Task: estimate the RPBE result for Cd2Ag2AsPO8 in Amm2 (remark: doubtful: it includes the strain energy of another functional's geometry).
Answer: E_mix (ref. CdAgPO4 and CdAgAsO4, both Cmcm) 4.425 meV per atom